SrPo [#1], spin polarization neglected; r²SCAN; computed min. direct gap 0.65 eV
FeCo3Ga2 [P4/mmm]; r²SCAN; maximum atomic magnetic moment μ_max 3.07 μB; magnetization 0.87 T; spin polarization ratio at the Fermi energy (absolute value) 14 %; FM stabilisation energy against the most favourable competing order 18 meV per magnetic atom
AgSbTe [#62], neutral Ag vacancy (V_{Ag}), at the Ag-rich extreme; r²SCAN; formation energy 0.23 eV
Ag2ZnSiO4 [Pc], neutral O vacancy, O-rich; r²SCAN+rVV10; formation energy 3.72 eV